[mBJ] Ca3HfSnO7 (I4mm): theoretical min. direct gap = 5.234 eV
[DD-RSH-CAM] C5H5Br2N (Pca21), at 3 GPa: theoretical min. direct gap = 4.681 eV
[r2SCAN+D3(BJ)] C5FeO5 (C2/c), +2.4% biaxial strain in the (100) plane, other dimensions held: theoretical min. direct gap = 3.951 eV
[vdW-DF3-opt1] SrCd2Cl6 (C2/m): theoretical min. direct gap = 3.367 eV
[vdW-DF-C09] AgAlS2 (R3m): theoretical min. direct gap = 1.737 eV; vs experiment: AgAlS2 (chalcopyrite, I-42d): band gap = 3.13 eV
[HSE06+D3(BJ)] C8H10N2O6 (P1), -2.4% uniaxial strain along [100]: theoretical min. direct gap = 4.570 eV
[mTASK] chalcopyrite CuAlS2, +2% biaxial strain in the (110) plane, other dimensions held: theoretical min. direct gap = 3.013 eV; vs experiment: unstrained CuAlS2 (chalcopyrite, I-42d): band gap = 3.49 eV (direct)
[SCAN] Cs2ZnSi (Cmcm), -2% biaxial strain in the (001) plane: theoretical min. direct gap = 0.781 eV
[rev-vdW-DF2] ZrS2 (P63mc), +1% biaxial strain in the (0001) plane, other dimensions held: theoretical min. direct gap = 1.432 eV
[DD-RSH-CAM] C8H8N4O2 (P21/c), at 1.5 GPa: theoretical min. direct gap = 7.359 eV
[HSE06] Lu3Cu3SeS5 (P31m): theoretical min. direct gap = 3.029 eV, harmonic mean of the directional hole effective masses = 0.951 m0
[HSE06] SnPt3S8 (C2/m), +2.4% biaxial strain in the (100) plane, other dimensions held: theoretical min. direct gap = 1.765 eV